Calculated properties

## a 5-layer stack of WSe2 in AbA BcB CbC AcA CaC stacking, sites lettered from the bottom, anions in capitals
DFT (LDA) results
remark: not checked against measurements; the LDA lacks long-range dispersion
interlayer adhesion energy per interface: 12.94 meV/Å^2